Calculated properties

F atom adsorbed on the Co/Si-terminated (110) surface of CoSi₂ was studied in rev-vdW-DF2 (remark: this method missed its lab check on binding energies), where its harmonic Gibbs free energy of adsorption at 10 Pa and 200 °C equals -4.07 eV, its harmonic Gibbs free energy of adsorption at 10 Pa and 300 °C equals -3.86 eV and its harmonic Gibbs free energy of adsorption at 10 Pa and 400 °C equals -3.65 eV.

Within rev-vdW-DF2, Ni(iPr-amd)2 adsorbed on Al-terminated NiAl(100) (iPr-amd: N,N'-diisopropylacetamidinate) (remark: this method missed its lab check on binding energies; an adsorbed state has a lower form, perhaps behind a barrier; some starts fell apart, so it may be short-lived) is found to have a harmonic Gibbs free energy of adsorption at 10 Pa and 200 °C of 0.40 eV, a harmonic Gibbs free energy of adsorption at 10 Pa and 300 °C of 0.72 eV and a harmonic Gibbs free energy of adsorption at 10 Pa and 400 °C of 1.03 eV.

ZrCp2Cl2 adsorbed on Al-terminated D023-ZrAl3(110) was studied in optB88-vdW//rev-vdW-DF2 (remark: the same calculation in rev-vdW-DF2 missed its lab check on binding energies), where its harmonic Gibbs free energy of adsorption at 10 Pa and 200 °C equals 0.25 eV, its harmonic Gibbs free energy of adsorption at 10 Pa and 300 °C equals 0.52 eV and its harmonic Gibbs free energy of adsorption at 10 Pa and 400 °C equals 0.78 eV.

Ru(Me-amd)2(CO)2 adsorbed on Al-terminated RuAl(100) (Me-amd: N,N'-dimethylacetamidinate) was studied in rev-vdW-DF2 (remark: this method missed its lab check on binding energies), where its harmonic Gibbs free energy of adsorption at 10 Pa and 300 °C equals -0.08 eV and its harmonic Gibbs free energy of adsorption at 10 Pa and 400 °C equals 0.28 eV.

Al(acac)I2 adsorbed on Al/Cu-terminated η2-CuAl(001) (axes b < c < a) (acac: acetylacetonate) was studied in optB88-vdW//rev-vdW-DF2 (remark: the same calculation in rev-vdW-DF2 missed its lab check on binding energies; some starts fell apart, so it may be short-lived), where its harmonic Gibbs free energy of adsorption at 10 Pa and 200 °C equals -1.02 eV, its harmonic Gibbs free energy of adsorption at 10 Pa and 300 °C equals -0.69 eV and its harmonic Gibbs free energy of adsorption at 10 Pa and 400 °C equals -0.37 eV.

Within rev-vdW-DF2, Zn(C2H5)2 adsorbed on Pt(111) (remark: this method missed its lab check on binding energies; some starts fell apart, so it may be short-lived) is found to have a harmonic Gibbs free energy of adsorption at 10 Pa and 200 °C of -0.35 eV, a harmonic Gibbs free energy of adsorption at 10 Pa and 300 °C of -0.10 eV and a harmonic Gibbs free energy of adsorption at 10 Pa and 400 °C of 0.14 eV.

Within r2SCAN+rVV10//rev-vdW-DF2, Al(N(CH₃)₂)Cl₂ adspecies on the Al-terminated (101̄1) surface of Ni₂Al₃ (remark: the same calculation in rev-vdW-DF2 missed its lab check on binding energies) is found to have a harmonic Gibbs free energy of adsorption at 10 Pa and 200 °C of -1.60 eV, a harmonic Gibbs free energy of adsorption at 10 Pa and 300 °C of -1.32 eV and a harmonic Gibbs free energy of adsorption at 10 Pa and 400 °C of -1.03 eV.

Within rev-vdW-DF2, Al(Me-amd)Cl2 adsorbed on Al/Cu-terminated θ-CuAl2(101) (Me-amd: N,N'-dimethylacetamidinate) (remark: this method missed its lab check on binding energies; some starts fell apart, so it may be short-lived) is found to have a harmonic Gibbs free energy of adsorption at 10 Pa and 200 °C of -0.02 eV, a harmonic Gibbs free energy of adsorption at 10 Pa and 300 °C of 0.29 eV and a harmonic Gibbs free energy of adsorption at 10 Pa and 400 °C of 0.59 eV.

cyclo[CH₂CH₂CH₂CH₂CH₂] adsorbed on Si/Ti-terminated C54-TiSi₂(131) (axes a < b < c) was studied in r2SCAN+rVV10//rev-vdW-DF2 (remark: the same calculation in rev-vdW-DF2 missed its lab check on binding energies), where its harmonic Gibbs free energy of adsorption at 10 Pa and 200 °C equals 0.40 eV, its harmonic Gibbs free energy of adsorption at 10 Pa and 300 °C equals 0.66 eV and its harmonic Gibbs free energy of adsorption at 10 Pa and 400 °C equals 0.91 eV.